amorphous Ga-Zn-O with Ga:Zn = 1:5, Zn atom (bonded to 4 O; 2.72 Å from the defect) at an O vacancy (charge 0; the missing O was bonded to 1 Ga and 2 Zn; nearest metals Zn at 1.6 Å, Zn at 1.6 Å, Ga at 2.4 Å, Zn at 2.7 Å and Zn at 2.8 Å)
functional: HSE06 on r2SCAN geometries
remark: such values missed their lab check; a learned potential made the glass
quadrupole coupling C_Q of ⁶⁷Zn: -16.7 MHz

amorphous Ga-Zn oxide (Ga:Zn = 1:2), Zn atom (bonded to 3 O and 1 H; to 4 O without the defect; 1.75 Å from the defect) at an O vacancy holding one H (charge +1; as H on metal; the missing O was bonded to 1 Ga and 2 Zn; nearest metals Ga at 1.8 Å, Zn at 1.9 Å, Zn at 2.6 Å, Zn at 3.4 Å and Ga at 3.4 Å)
functional: LAK on r2SCAN geometries
remark: such values missed their lab check; a learned potential made the glass
quadrupole coupling C_Q of ⁶⁷Zn: -11.7 MHz

amorphous InGaZnO_x (In/Ga/Zn molar ratio 2/1/3), Zn atom (bonded to 4 O; 3.13 Å from the defect) at an O vacancy holding one H (charge -1; as H on metal; the missing O was bonded to 1 In and 3 Zn; nearest metals In at 1.6 Å, Zn at 2.0 Å, Zn at 2.0 Å, Zn at 2.2 Å and Zn at 3.1 Å)
functional: LAK on r2SCAN geometries
remark: such values missed their lab check; a learned potential made the glass; it may ionize in a larger cell; metals trap two of the electrons, and in HSE06 such forms are almost never as stable as charge +1
quadrupole coupling C_Q of ⁶⁷Zn: 18.1 MHz

amorphous In-Zn oxide (In:Zn = 1:5), Zn atom (bonded to 4 O at 1.97 to 2.00 Å), defect-free, quenched sample 6
functional: r2SCAN with semicore states
remark: such values missed their lab check; a learned potential made the glass
quadrupole coupling C_Q of ⁶⁷Zn: 9.2 MHz